Simulation summary

BCaCsN2 [I-4m2, No. 119]; DFT-LDA; E_form -0.60 eV per atom
BiCrO4 [C2/c, No. 15]; DFT (PBEsol) (remark: doubtful: it relaxed to a cell whose proportions differ from the given one's by over 8%); E_form -1.63 eV per atom